Task: estimate the HSE06 ΔSCF result for an O atom (bonded to 3 Hf at 1.98 to 2.20 Å; 2.8 Å from the defect's centre; 4.6 Å into the amorphous HfO2 from the SiO2/HfO2 interface nearest the channel's upper face) at an O vacancy (charge 0; 3.5 Å into the amorphous HfO2 from the SiO2/HfO2 interface nearest the channel's upper face) in a stack of HfO2/SiO2 gate stack on Si(001) (remark: atoms' shifts narrowly missed their lab check; one small model of the interface).
Answer: change in the same atom's O 1s binding energy on introducing the defect -0.09 eV

Q: What does r²SCAN give for interstitial O near the interface of amorphous HfO2 on amorphous InGa3Zn2O8 (0.2 Å into the amorphous InGa3Zn2O8 from interface 1, bonded to 1 Hf + 1 O + 1 Zn at charge 0, bonded to 1 Hf + 1 In + 1 Zn at charge -2) (remark: one site in one model; shallow levels aren't counted; includes a wider rearrangement of the stack; the defect moves or rebonds away from this site; its depth differs with its charge)?
A: The stable charge state q at EF = EV (amorphous InGa3Zn2O8) is 0.00 e and the most stable charge state when EF lies at the CBM of a-InGa3Zn2O8 is -2 e.

Q: What does r²SCAN on HSE06 geometries give for the As–Sc complex (As_Si–Sc_Si) in 4H-SiC (4H polytype, charge +1, spin 1/2, on the hexagonal site of Si and the quasi-cubic site of Si, about Cs symmetry, nucleus: C with 4 Si at 1.87 to 1.90 Å, 2.79 Å from the atom with the most spin, mean of 2 alike) (remark: in a test radical the isotropic part was over 25% off the all-electron value)?
A: The ¹³C Fermi contact term a is 19.6 MHz and the b(¹³C) (where A∥ = a + 2b) is 7.73 MHz.

Task: estimate the HSE06 on r²SCAN+rVV10 geometries result for a freestanding Hf0.5Zr0.5O2 membrane with (010) faces and 6 cation layers, derived from the polar oIII polymorph (Pca2_1) (Ps along c, interleaved Hf and Zr atomic layers, double-sided HF adsorption, 1 per side per 27 Å² cell) (remark: not checked against measurements; the bare film is only metastable; sensitive to the arrangement of H).
Answer: ionization energy shift with respect to the bare film (referenced to the bulk band edge, average of both faces) 0.48 eV

Q: What does HSE06 on r²SCAN geometries give for an O atom (bonded to 3 Ga; 2.82 Å from the defect) at an O vacancy (charge 0; the missing O was bonded to 3 Ga; nearest metals Ga at 1.4 Å, Ga at 1.8 Å, Ga at 2.2 Å, Ga at 2.8 Å and Ga at 3.0 Å) in amorphous-phase Ga2O3 (remark: such values missed their lab check; a learned potential made the glass)?
A: The ¹⁷O C_Q is 4.00 MHz.

Q: What does r²SCAN give for fluorine incorporated in place of oxygen in an amorphous oxide of In, Ga and Zn in the atomic ratio 1:1:2 (O site with d(O–Ga) = 1.82 Å and d(O–Zn) = 1.96, 1.97 Å in the defect-free cell) (remark: a learned potential made the glass; not checked against measurements; one site in one model)?
A: The Fermi level, counted upwards from the conduction band minimum, at which the ion takes two electrons and parts into a neutral O vacancy and a distant ion (charge +1) is 0.66 eV.

Task: estimate the HSE06 on r²SCAN geometries result for an In atom (bonded to 6 O; 2.97 Å from the defect) at an O vacancy holding one H (charge -1; as H on metal; the missing O was bonded to 3 Ga; nearest metals Ga at 2.0 Å, Ga at 2.0 Å, Ga at 2.6 Å, In at 3.2 Å and Ga at 3.3 Å) in amorphous oxide of In and Ga in the atomic ratio 1:2 (remark: such values missed their lab check, which had only other elements; a learned potential made the glass; metals trap two of the electrons, and in HSE06 such forms are almost never as stable as charge +1).
Answer: ¹¹⁵In nuclear quadrupole coupling constant (C_Q) -369 MHz

Q: What does transition-state theory on r²SCAN+rVV10 give for the reaction Si-O + NH3 → Si-NH2 + H-O of one molecule with one Si-O bond in amorphous Hf2Si2O5N2 (at one 1.61 Å bond picked for a low product, with the attacked Si bonded to 3 O and 1 N, and the leaving O to 1 Si and 1 Hf at an angle of 97° to the bond) (remark: not checked against measurements; a learned potential made the glass; other bonds change too; may be several orders of magnitude too high; the search is unsure in glasses with a metal; the highest of 2 saddles; includes the molecule's move from another atom, where it may react more easily; no tunnelling or back reaction)?
A: The base-10 logarithm of the unimolecular rate constant in s⁻¹ for reaction of the pre-reactive complex at 25 °C is -7.8.

Task: estimate the r²SCAN result for the Zn–H complex (Zn_Al–H_i) in wurtzite AlN (P6_3mc) (total spin moment of 1 μB in the -1 charge state and 0 μB in the -2 charge state) (remark: one charge is never the lowest (negative U); the pair isn't bound at some charges).
Answer: generalized coordinate change ΔQ, charge states -1/-2 1.49 amu^½ Å and max. atomic displacement, -1/-2 0.27 Å

Task: estimate the r²SCAN molecular dynamics result for the recoil ejection of Mo from the surface of molybdenum (110) (clean starting surface, added hydrogen coverage 1.2 nm⁻²) (Mo launched straight out along the surface normal, E_recoil = 7.981 eV, 10×Mo-Mo + 1×Mo-H bonds, 1.11 Å under the highest atom, A = 0.84 nm², T = 0 K, one run).
Answer: potential energy change at 13.99 fs 0.94 eV, potential energy change at 27.19 fs 2.09 eV, potential energy change at 42.59 fs 3.21 eV, potential energy change at 60.19 fs 4.32 eV, potential energy change at 79.99 fs 5.37 eV and potential energy change at 106.39 fs 6.32 eV

Q: What does LAK on r²SCAN geometries give for Mg-substituted 4H-SiC (P63mc, 6.25% of C atoms replaced, dopant density 3.0×10²¹ cm⁻³) (periodic array of neutral dopants, site beside 4 Si (quasi-cubic), at the undoped r2SCAN lattice, site symmetry 1, no spin-orbit coupling) (remark: not checked against measurements; the structure may be peculiar to so small a cell; another form is close in energy, and other methods may prefer it)?
A: The VBM energy of the doped crystal relative to the pristine VBM, after alignment at the host cores is -0.220 eV, the Bloch character retained by the valence band edge is 76 % and the Mg-projected weight of the valence-band edge is 0.1 %.

Q: What does HSE06 give for the Al–Hf complex (Al_Ge–Hf_Ge) in alpha-quartz GeO2 (charge 0, spin 1/2, about C1 symmetry, nucleus: Hf with 4 O at 1.91 to 2.03 Å, part of the defect, 2.03 Å from the atom with the most spin) (remark: HSE06, which gave the structure, may spread the hole too far)?
A: The N↑ − N↓ in the atom's Voronoi cell is -0.005 electrons, the net s-electron spin within the atom's projector augmented-wave sphere is -0.001 electrons, the integrated p spin density inside the atomic PAW sphere is 0.001 electrons and the Nd↑ − Nd↓ in the atom's PAW sphere is -0.009 electrons.

Task: estimate the TASK on r²SCAN geometries result for InAlP2 (P-4m2) with Sn on 6.25% of the Al sites (6.8×10²⁰ cm⁻³) (ordered alloy, periodic array of neutral dopants, at the undoped r2SCAN lattice, no spin-orbit coupling) (remark: not checked against measurements).
Answer: computed mean energy of the minority-spin Sn s level in the gap (above the valence band edge) 2.50 eV, computed bottom of the minority-spin Sn s level in the gap (above the valence band edge) 2.39 eV, computed top of the minority-spin Sn s level in the gap (above the valence band edge) 2.58 eV, filling of the minority-spin Sn s level in the gap 0.0 % and share on Sn of the minority-spin Sn s level in the gap 29 %

Q: What does rev-vdW-DF2//r²SCAN+rVV10 give for the reaction HBr(g) → HBr(surface, split or whole) on α-Al2O3(1-102) (initially bare) at a coverage of 1.6 HBr/nm² (surface area of 1.22 nm² per cell) (remark: not checked against measurements)?
A: The average ΔE of reaction over the coverage range from zero to the present coverage is -1.87 eV and the ΔEr averaged over the coverage interval starting at 0.8 nm⁻² and ending at this coverage is -1.89 eV.

Task: estimate the HSE06 result for the N–N complex (N_O–N_O) in monoclinic ZrO2 (charge +1, spin 1/2, on the O site with 3 Zr at a mean 2.09 Å and the O site with 3 Zr at a mean 2.09 Å, about C1 symmetry, nucleus: Zr with 6 O at 2.06 to 2.29 Å and 1 N at 2.21 Å, 2.21 Å from the atom with the most spin) (remark: the isotropic part is numerically unsure by about 3 MHz; the isotropic part lacks core polarization).
Answer: A(⁹¹Zr) principal value (smallest in magnitude) 2.89 MHz, ⁹¹Zr principal hyperfine coupling constant of intermediate magnitude 5.55 MHz and largest-magnitude principal value of the ⁹¹Zr hyperfine tensor 6.06 MHz

Task: estimate the rev-vdW-DF2 result for acac dissociation from adsorbed Ir(acac)(CO)2 into Ir(CO)2* + acac* on Al-precovered Ir(211) (4.4 Al/nm²) (1.82 nm² cell, acac: acetylacetonate) (remark: this method missed its lab check on clean surfaces' barriers; an adsorbed state may be short-lived; no saddle, as the path falls straight to the products).
Answer: peak energy of the proposed reaction pathway with respect to the adsorbed reactant 0.08 eV